With HISS, we obtain for C on Si's site near the interface of SiO2 on 4H-SiC(1-100) (0.3 Å into the 4H-SiC from interface 2, at a site bonded to 3 C + 1 O) (remark: one site in one model; shallow levels aren't counted; includes a wider rearrangement of the stack) a trap charge state in equilibrium with EF at Ev of 4H-SiC of 2 e and a most stable charge state when EF lies at the CBM of 4H-SiC of 0.00 e.